Calculated properties

r2SCAN predicts that BaPdIn6 (P4/mmm) has an interband ε2 (0.5 eV) of 45, an interband ε2 (0.75 eV) of 42, an interband ε2 (1 eV) of 26, an interband ε2 (1.25 eV) of 21, an interband ε2 (1.5 eV) of 21 and an interband ε2 (2 eV) of 25.